Formula & Space group & System & Theory & Remark & Arrhenius activation energy of the c-axis mass-transport diffusion coefficient of Hf (not the tracer coefficient) at 300 °C [eV] & log10 D_Hf (cm²/s) at 100 °C, ∥ c, net transport, not tracer & log10 D_Hf (cm²/s) at 300 °C, ∥ c, net transport, not tracer & log10 D_Hf (cm²/s) at 400 °C, ∥ c, net transport, not tracer & Arrhenius pre-exponential term for net Hf transport diffusivity along [001], not tracer diffusivity [cm²/s] & c-axis diffusion activation volume of Hf for net transport, not tracer diffusion [atomic volumes] \\
\hline
tetragonal dihafnium silicide (Hf₂Si) & #140 & Si-rich by 0.2 at.% & r2SCAN + transition-state theory with r2SCAN vibrations & this method missed its lab check on diffusion in compounds; a lower path may exist & 4.32 & -62.5 & -42.2 & -36.5 & 7e-05 & 0.99 \\